Simulation summary

Crystal, Case, Method, Remark, Result
excess B atom in non-crystalline TaC, "geometry-optimized from the largest cavities, site average", PBEsol on r2SCAN geometries, the same calculation in r2SCAN missed its lab check; a learned potential made the glass; the glass settled further at some sites; single hops understate the barrier to diffusion, "minimum single-hop barrier 0.65 eV; E_sol(TS) of the lowest-barrier hop, ref. bulk B 0.64 eV"
excess Si atom in non-crystalline Ni₅₀Ta₅₀, "geometry-optimized from the largest cavities, site average", PBEsol on r2SCAN geometries, the same calculation in r2SCAN missed its lab check; a learned potential made the glass; other atoms move most in some hops; single hops understate the barrier to diffusion, minimum single-hop barrier 1.13 eV
excess Pd atom in non-crystalline NbN, "geometry-optimized from the largest cavities, site average", RPBE on r2SCAN geometries, the same calculation in r2SCAN missed its lab check; a learned potential made the glass; the glass settled further at some sites; single hops understate the barrier to diffusion, "minimum single-hop barrier 1.96 eV; E_sol(TS) of the lowest-barrier hop, ref. bulk Pd 2.66 eV"
excess P atom in non-crystalline W₅₀Si₂₀N₃₀, "geometry-optimized from the largest cavities, site average", DFT (r2SCAN), this method missed its lab check; a learned potential made the glass; single hops understate the barrier to diffusion, "minimum single-hop barrier 1.40 eV; E_sol(TS) of the lowest-barrier hop, ref. bulk P 1.55 eV"
excess Ge atom in non-crystalline Ni₅₀Zr₅₀, "geometry-optimized from the largest cavities, site average", RPBE on r2SCAN geometries, the same calculation in r2SCAN missed its lab check; a learned potential made the glass; other atoms move most in some hops; single hops understate the barrier to diffusion, minimum single-hop barrier 0.80 eV
an extra In atom in amorphous Pd80Si20, "relaxed from the largest voids, mean over sites", PBEsol on r2SCAN geometries, the same calculation in r2SCAN missed its lab check; a learned potential made the glass; single hops understate the barrier to diffusion, minimum single-hop barrier 1.05 eV
excess Sn atom in non-crystalline Ni₅₅W₄₅, "geometry-optimized from the largest cavities, site average", RPBE on r2SCAN geometries, the same calculation in r2SCAN missed its lab check; a learned potential made the glass; other atoms move most in some hops; single hops understate the barrier to diffusion, minimum single-hop barrier 1.95 eV
an extra Pd atom in amorphous Ir45Ta55, "relaxed from the largest voids, mean over sites", RPBE on r2SCAN geometries, the same calculation in r2SCAN missed its lab check; a learned potential made the glass; single hops understate the barrier to diffusion, minimum single-hop barrier 1.44 eV